silicon (space group Fd-3m), ordered alloy with Se on 1 of 16 Si sites, cell formula Si15Se, SG F-43m, charge 0, shear plane (111), shear direction [11-2], other σij = 0; r²SCAN; true shear stress (at 1.4% shear strain): 0.50 GPa; true shear stress (at 3.5% shear strain): 1.17 GPa; true shear stress (at 7% shear strain): 2.04 GPa; true shear stress (at 10.5% shear strain): 2.83 GPa; true shear stress (at 14% shear strain): 3.69 GPa; true shear stress (at 17.5% shear strain): 4.48 GPa